Computed values

| Crystal | Space group | System | Theory | Shortest Mg–Se bond length, q = +2 [Å] | Shortest Mg–Se bond length, q = 0 [Å] |
|---|---|---|---|---|---|
| orthorhombic diantimony triselenide | No. 62 | Mg interstitial (Mg_i) | r²SCAN+rVV10 | 2.52 | 2.48 |